Calculations on the etch step (*Si)2(*SiH)SiCl + HCl(g) → (*Si)2SiCl2 + *SiH2 (HCl breaking the Si-Si dimer bond) on silicon (100)-(2×1) with a single hydrogen on each dimer atom (1.18 nm² cell) with ωB97M-V//r²SCAN+rVV10 (remark: not checked against measurements) yield a reaction energy relative to the separated reactants of -0.90 eV.